1. Ta2C in P-3m1, (0001) surface: r²SCAN surface energy σ 2.7 J m⁻²
2. Zn3MoN4 in P-43m: HSE formation enthalpy -0.2 eV/atom
3. HgAl2SiO6 in #14: r²SCAN formation enthalpy -2.6 eV/atom
4. Al3O4(OH) in C2, (100) surface: r²SCAN surface energy σ 1.9 J m⁻²
5. Ti4WC4N in #194, isolated Cu solute atom: r²SCAN Cu solution energy E_sol 3.11 eV, enthalpy of solution of Cu at saturation 3.11 eV, ΔV_rel(Cu) 1.1 Å3, ΔH_sol(saturation) − ΔH_sol(elemental reference) 0.00 eV
6. CaSc2HfTe6 in #12: HSE theoretical energy band gap 1.0 eV
7. ordered TiOs2Sn0.5Si0.5 in #123, (312)-oriented surface: r²SCAN work function Φ 4.2 eV
8. CaBi2Se4 in R-3m: r2SCAN+rVV10 calculated density 6.48 g/cm³, formation energy ΔEcp relative to the most competing phases 18 meV per atom, cohesive energy Ec 3.54 eV/atom
9. YTh2GeSi4 in Amm2: HSE theoretical energy band gap 0.0 eV
10. CaSiTeO6 in #149: r2SCAN+rVV10 shear modulus 73 GPa, elastic modulus (E) 185 GPa
11. CdZn2Be2S5 in #1: r2SCAN+rVV10 calculated density 3.87 g/cm³, formation energy ΔEcp relative to the most competing phases 27 meV per atom, cohesive energy Ec 3.79 eV/atom
12. In2Ga2O3(AsO4)2 in #150: HSE theoretical direct band gap 2.90 eV, theoretical SOC-corrected band gap 2.72 eV
13. Mn13Ge2I24 in #2, (10-1)-oriented surface: r2SCAN+U+rVV10 surface energy σ 0.2 J m⁻²
14. La3Mg3HfTaO12 in #206: r²SCAN formation enthalpy -3.5 eV/atom
15. LiSr7Bi3Te3 in #146: r2SCAN+rVV10 atomic volume 35 A^3/atom
16. chalcopyrite zinc germanium diphosphide: evGW0 theoretical energy band gap 2.1 eV; vs experimental value: band gap = 2.1 eV (single crystal, 300 K)